Al3Rh2Ru (P-3m1, no. 164); r2SCAN; theoretical band gap 0.00 eV
BeP2 (P2_1/c, no. 14); LDA; theoretical band gap 0.96 eV
ZnPd2Mg (P4/mmm, no. 123), P4/mmm order with 33% unlike pairs; HSE06; theoretical band gap 0.00 eV
Pb5S2SeTe2 (I4mm, no. 107); PBEsol; theoretical band gap 0.45 eV